silicon, As–Zn complex (As_Si–Zn_Si), charge +1, spin 1, about C3v symmetry, nucleus: Si with 4 Si at 2.35 to 2.36 Å, 5.95 Å from the atom with the most spin, mean of 3 alike | HSE06 hybrid DFT (remark: the ground state is unsure; probably depends on the cell's size; the isotropic part lacks core polarization) | ²⁹Si isotropic hyperfine coupling constant: -3.12 MHz | b(²⁹Si) (A∥ = a + 2b): -1.85 MHz
beta-silicon nitride, B–O complex (B_Si–O_N), charge -1, spin 1/2, on the N site with 3 Si at a mean 1.74 Å, about C1 symmetry, nucleus: Si with 4 N at 1.71 to 1.80 Å and 1 B at 2.27 Å, 2.27 Å from the atom with the most spin | HSE06 hybrid DFT (remark: this charge is never the stable one; the isotropic part lacks core polarization) | ²⁹Si isotropic hyperfine coupling constant: -0.39 MHz | b(²⁹Si) (A∥ = a + 2b): -11.8 MHz
α-quartz SiO2 in P3221, Re on Si's site, charge -1, spin 2, about C2 symmetry, nucleus: Si with 4 O at 1.58 to 1.63 Å, 3.18 Å from the atom with the most spin, mean of 2 alike | DD-PBE0 on HSE06 geometries (remark: the ground state is unsure; the isotropic part lacks core polarization) | ²⁹Si isotropic hyperfine coupling constant: -5.38 MHz | b(²⁹Si) (A∥ = a + 2b): -0.69 MHz
4H-SiC in P63mc, interstitial W, 4H polytype, charge +1, spin 1/2, about C3v symmetry, nucleus: Si with 4 C at 1.77 to 2.05 Å and 1 W at 2.21 Å, 2.21 Å from the atom with the most spin, mean of 3 alike | PBEsol on HSE06 geometries (remark: the isotropic part lacks core polarization) | ²⁹Si isotropic hyperfine coupling constant: 7.42 MHz | b(²⁹Si) (A∥ = a + 2b): -1.93 MHz